crystal  theory  calculated paramagnetic-state energy gap from dynamical mean-field theory applied to the frontier bands [eV]  long-lived local moment from DMFT on the frontier bands [μ_B]
orthorhombic GdTiO3  r2SCAN+DMFT on the frontier bands at 600 K, paramagnetic  1.8  1